DFT results

formula & symmetry & system & lab value & theory & calculated smallest direct gap [eV] \\
\hline
Ba$_{2}$ScNbO$_{6}$ & Amm2, orthorhombic & - & - & GGA-PBE & 1.859 \\
InAlN$_{2}$ & P3m1, trigonal & external pressure of 4.5 GPa & Al0.5In0.5N (alloy, wurtzite, P63mc): optical gap 2.56 eV (film, sputtered on sapphire, degenerate n-type 10^20-10^21 cm-3, Burstein-Moss shifted) & PW91 & 0.991 \\
tellurium monoiodide & - & 2D form, both in-plane lattice constants changed by -0.75% & - & HSE06@PBE & 1.504 \\
wurtzite AlN & P63mc & +1.5% biaxial strain in the (0001) plane & unstrained AlN (wurtzite, P63mc): band gap 6.2 eV (300 K, direct) & AM05 & 3.734 \\
In$_{3}$P$_{2}$As & P3m1, trigonal & - & - & PBE0@PBE & 1.544 \\
Ga2Te2Se & - & sheet & - & HSE & 1.451 \\
YScGaN$_{3}$ & P3m1, trigonal & - & - & GW (G₀W₀@LDA) & 2.809 \\
Cd$_{3}$HgTe$_{4}$ & R3m, rhombohedral & - & Cd0.75Hg0.25Te (alloy, F-43m): optical gap 1.03 eV (film, electrodeposited, annealed at 300 C, optical absorption) & r²SCAN0 & 1.706 \\
monoclinic barium bismuthate & C2/m, monoclinic & applied [010]–[001] shear of +6.75% & - & r²SCAN+rVV10 & 1.018 \\
calcium cyanamide & R$\bar{3}$m, rhombohedral & +0.5% isotropic strain within the (0001) plane & - & PBE0@PBE & 6.380 \\
B$_{3}$PAs$_{2}$ & Imm2, orthorhombic & - & - & GW (G₀W₀@PBE) & 2.496 \\
BaTiO3 & Amm2 & -2.4% biaxial strain in the (001) plane & unstrained BaTiO3 (tetragonal, P4mm): smallest direct gap 3.13 eV (single crystal, 298 K, from k^2 extrapolation, optical absorption edge) & r²SCAN & 2.768 \\
scandium aluminate & R3c, rhombohedral & - & - & HSE & 6.757 \\
AlB$_{5}$N$_{6}$ & Cm, monoclinic & - & - & rev-vdW-DF2 & 2.867 \\
In2Ge2O7 & Fd-3m & +2% biaxial strain in the (001) plane & unstrained In2Ge2O7 (C2/m): band gap 4.43 eV & PBE0@PBE & 3.390 \\
yttrium orthoaluminate & R3m, rhombohedral & cell parameters taken from ScAlO$_{3}$ & - & HSE & 5.493 \\